DFT results

Formula & Symmetry & Case & Method & Result \\
\hline
orthorhombic Ga3AlN2As2 & Cmm2, no. 35 & (001)-plane biaxial strain: +0.5% & LDA & mean density of states in a window of roughly ±0.2 eV centred on EF 0.124 states/eV per atom \\
cubic calcium nickel germanide (Ca3Ni4Ge4) & I-43m, no. 217 & - & PBE & average volume per atom 18.0 Å^3/atom \\
rhombohedral Mn2PCl & R-3m, no. 166 & P = 1.5 GPa & PBE & net magnetic moment μ 0.00 μB per atom \\
monoclinic Hf2Ti3CN4 & C2/m, no. 12 & +3% biaxial strain parallel to (100), zero out-of-plane strain & LDA & mean density of states in a window of roughly ±0.2 eV centred on EF 0.375 states/eV per atom; ΔE vs. the undeformed cell 38.63 meV per atom; mean in-plane stress σ∥ (positive = tensile) 19.00 GPa \\